First-principles data

[r2SCAN] YAuZnAl2 (#107): lowest optical phonon at the zone centre (negative if imaginary) = 88.12 cm⁻¹